DFT results

formula & symmetry & system & theory & remark & result \\
\hline
SnAl$_7$ & P4/mmm & - & GGA-PBE & - & lowest zone-center optical phonon frequency (negative if imaginary) 74.88 cm⁻¹ \\
SnZrWSe6 & P3m1 & at 4 GPa & rev-vdW-DF2 & - & relative change in volume ΔV/V$_0$ -8.731 % \\
Mn2PCl & P-6m2 & - & GGA-PBE & - & formation energy from the elements -0.4 eV/atom \\
BiVO4 & Cmmm & - & GGA-PBEsol & doubtful: the gap is so narrow that the bands may be crossed or inverted & computed min. direct gap 0.153 eV \\
Sc$_2$AlAs$_3$ & P$\bar{6}$m2 & - & GGA-PBEsol & - & electronic density of states near the Fermi level (within about 0.2 eV) 0.197 states/eV per atom \\
GeSc2Se2Te2 & R3m & - & LDA & - & average volume per atom 24 Å³ per atom \\
CrMnTe2 & Pmma & started as Pmma & GGA-PBEsol & - & net magnetic moment μ 1.8 μB/atom \\
Tl$_2$TaNbO$_6$ & P4/mmm & uniaxial [110] strain of +1% & GGA-PBE & doubtful: it includes the strain energy of another functional's geometry & strain energy -1.001 meV per atom \\
SnHgTiTe4 & R3m & - & LDA & - & computed bandgap 0.0 eV \\
HfV$_2$N$_3$ & I4/mmm & at the lattice parameters of HfTi$_2$N$_3$ & GGA-PBEsol & - & mean NN distance 2.029 Å; mean bond length between the V site and its 6 nearest neighbours 2.164 Å \\
MgI$_2$ & R$\bar{3}$m & - & PBE+D3(BJ) & - & computed min. direct gap 3.661 eV \\
BiTaC$_2$ & P3m1 & - & r²SCAN+rVV10 & - & electronic density of states near the Fermi level (within about 0.2 eV) 0.346 states/eV per atom \\